DFT results

Sc2NiAg [P4/mmm], (110) surface, 9.0 Å film by r2SCAN+rVV10 → work function Φ 3.5 eV
LaCuZnGa2(100) slab [I-4m2], 8.5 Å film by BEEF-vdW → DOS near EF (about ±0.2 eV) 0.699 states/eV per atom
Ba2TiS3Se [Immm] by GGA-PBEsol → formation energy per atom -1.8 eV atom⁻¹
Hf2NbTi2C5 [R-3m], vanadium-on-titanium substitution, 1 in 8 by HSE → DOS near EF (about ±0.4 eV) 0.180 states/eV per atom